Simulation summary

We ran HSE06-D3(BJ)//r2SCAN+rVV10 on the reaction N-H* + SiH(NMe2)3 → N-SiH(NMe2)2* + HNMe2 (first ligand exchange) on α-cristobalite SiO2(101) with 4.9 NH2 per nm² (1.63 nm² cell) (remark: the surface is metastable, as it has a lower form) and found that its calculated pre-reaction bandgap of the thin slab with surface states included is 6.01 eV, its slab HOMO energy vs. vacuum before reaction is -6.71 eV, its slab ε$_{LUMO}$ referenced to the vacuum level (before reaction) is -0.71 eV, its calculated band gap E$_{g}$ of the thin slab with surface states at the transition-state geometry is 4.52 eV, its calculated electronic gap of the thin slab model with its surface states following the reaction and release of any volatile product is 4.94 eV and its position of the slab's highest filled level on the vacuum scale following the reaction and release of any volatile product is -5.65 eV.